Calculated properties

LaS6SbTi [Pnma, No. 62] was studied in r²SCAN+rVV10, where its magnetic moment equals 0.00 μ_B/atom.

AsFeTe(0 1 0) [P21212, No. 18] (NM calculation) was studied in r2SCAN meta-GGA, where its E_vac − E_VBM equals 4.91 eV.